Computed values

| Crystal | Theory | Remark | Result |
|---|---|---|---|
| grain boundary diffusion of W along the Σ7 (321)[-111] symmetric tilt boundary in fcc Ir | PBEsol | the same calculation in r2SCAN missed its lab check | substitutional W energy relative to the most stable W site there 0.00 eV; substitutional tungsten–iridium vacancy pair energy relative to the most stable tungsten state there 1.45 eV |
| grain-boundary diffusion of W along the (11-21)[1-100] symmetric tilt boundary of hcp Ru | r2SCAN | this method missed its lab check | substitutional W energy relative to the most stable W site there 0.00 eV; substitutional tungsten–ruthenium vacancy pair energy relative to the most stable tungsten state there 1.75 eV |